Computed values

aqueous oxidation of the Si-Si bond of SiH-Si under the dimer of a nine-atom cage cut from Si(100) and capped with H (a cluster model of silicon) by peracetic acid, oxidation in a single elementary step, 1 molar etchant, 3 more waters included explicitly | ωB97M-V/C-PCM//B3LYP-D4 (remark: this method missed its lab check) | effective activation Gibbs energy at 25 °C (maximum rise above the lowest preceding minimum, reactants included): 128.2 kJ/mol | log10(k_Eyring/s⁻¹) per bond at 25 °C with 1 mol/L etchant: -9.7
Si–Si scission by 2 HF(aq) in Si(SiH3)2(OH)-SiH3 (Si cluster model), with 3 extra waters treated explicitly, 1 mol L⁻¹ preassembled etchant, via an associative path other than the lowest path identified | r2SCAN-D4/SMD//B3LYP-D4 (remark: this method missed its lab check) | effective activation Gibbs energy at 25 °C (maximum rise above the lowest preceding minimum, reactants included): 107.5 kJ/mol
breaking of a residual Si–Cl bond in SiO2 (modeled as a Si(OSiH3)(OH)2-Cl cluster) by OH⁻ in water, 3 additional explicit water molecules, 1 M etchant, direct pathway without adduct formation | PBE0-D3(BJ)/SMD//B3LYP-D4 (remark: this method missed its lab check) | effective activation Gibbs energy at 25 °C (maximum rise above the lowest preceding minimum, reactants included): 53.1 kJ/mol | log10(k_Eyring/s⁻¹) per bond at 25 °C with 1 mol/L etchant: 3.5
Si-O bond breaking by H2SO4(aq) in SiO2 modeled as a Si(OH)F2-OSiH3 cluster, 3 more waters included explicitly, 1 mol dm⁻³ etchant with its components already associated, proceeds associatively | ωB97M-V/SMD//B3LYP-D4 (remark: this method missed its lab check) | effective activation Gibbs energy at 25 °C (maximum rise above the lowest preceding minimum, reactants included): 69.5 kJ/mol | log10 of the Eyring rate constant per bond (s⁻¹) at 25 °C and 1 M preassociated etchant: 0.6
Ta-O bond breaking by HCl(aq) in Ta2O5 modeled as a TaO(OH)2-OTaO(OH)2 cluster, explicit solvation by 3 further H2O, 1 mol/L etchant with its constituents already together, a pathway other than the lowest identified, initiated by coordination of the new group to the metal | r2SCAN-D4/SMD//B3LYP-D4 (remark: this method missed its lab check; rough, as a constrained structure stands in for a saddle; the metal has fewer neighbors than in many solids, so may react far more easily than its film; the metal may hold too few waters; ωB97M-V's barriers on metals are below measured ones; forms with a further bridge, which can be much lower, were left out) | effective activation Gibbs energy at 25 °C (maximum rise above the lowest preceding minimum, reactants included): 39.7 kJ/mol
oxidation of the Si-Si bond in the silicon cluster model SiH2(OH)-SiH2OH by H2O2 in aqueous solution, 3 extra explicit H2O, [etchant] = 1 M, multistep oxidation, not the lowest path found | ωB97M-V/C-PCM//B3LYP-D4 (remark: this method missed its lab check) | effective activation Gibbs energy at 25 °C (maximum rise above the lowest preceding minimum, reactants included): 91.7 kJ/mol
the aqueous cleavage of the Si-N bond of Si(NH2)3-N(SiH3)2 (a cluster model of silicon nitride) by water (helped by ethylenediamine), 3 further explicit waters, etchant at 1 mol/L, an alternative to the lowest path found, associative path | LC-ωPBE-D3(BJ)/SMD//B3LYP-D4 (remark: this method missed its lab check; ωB97M-V's Si-N barriers are far below those from measured etch rates) | effective activation Gibbs energy at 25 °C (maximum rise above the lowest preceding minimum, reactants included): 95.5 kJ/mol
the aqueous cleavage of the Si-O bond of Si(OSiH3)3-OH (a cluster model of SiO2) by water, 3 further explicit waters, in pure water, associative path | ωB97M-V/C-PCM//B3LYP-D4 (remark: this method missed its lab check) | effective activation Gibbs energy at 25 °C (maximum rise above the lowest preceding minimum, reactants included): 87.0 kJ/mol | log10 of the pseudo-first-order Eyring rate constant per bond in s⁻¹ at 25 °C in pure water: -2.4
the aqueous cleavage of the Ge-Ge bond of GeH2(GeH3)-GeH3 (a cluster model of germanium) by HO2⁻ (keeping its O-O bond), 3 further explicit waters, etchant at 1 mol/L, an alternative to the lowest path found, associative path | LC-ωPBE-D3(BJ)/SMD//B3LYP-D4 (remark: this method missed its lab check; rough, as a constrained structure stands in for a saddle; ωB97M-V's barriers for Ge and SiGe are far above those from measured etch rates) | effective activation Gibbs energy at 25 °C (maximum rise above the lowest preceding minimum, reactants included): 118.7 kJ/mol
aqueous-phase oxidation of GeH(GeH3)2-SiH3 (a model cluster for SiGe) with H2O2 at the Ge-Si bond, 3 more waters included explicitly, 1 mol dm⁻³ etchant, oxidation proceeds stepwise | ωB97M-V/C-PCM//B3LYP-D4 (remark: this method missed its lab check; ωB97M-V's barriers for Ge and SiGe are far above those from measured etch rates) | effective activation Gibbs energy at 25 °C (maximum rise above the lowest preceding minimum, reactants included): 141.4 kJ/mol | log10(k_Eyring/s⁻¹) per bond at 25 °C with 1 mol/L etchant: -12.0
the aqueous cleavage of the Ge-O bond of GeF3-OGe(OH)3 (a cluster model of GeO2) by HCl, 3 further explicit waters, etchant at 1 mol/L, its parts already together, an alternative to the lowest path found, associative path | ωB97M-V/SMD//B3LYP-D4 (remark: this method missed its lab check; rough, as a constrained structure stands in for a saddle) | effective activation Gibbs energy at 25 °C (maximum rise above the lowest preceding minimum, reactants included): 24.8 kJ/mol
the aqueous oxidation of the Ge-H bond of Ge(GeH3)2F-H (a cluster model of germanium) by H2O2, 3 further explicit waters, etchant at 1 mol/L, an alternative to the lowest path found, one-step oxidation | LC-ωPBE-D3(BJ)/SMD//B3LYP-D4 (remark: this method missed its lab check; ωB97M-V's barriers for Ge and SiGe are far above those from measured etch rates) | effective activation Gibbs energy at 25 °C (maximum rise above the lowest preceding minimum, reactants included): 189.2 kJ/mol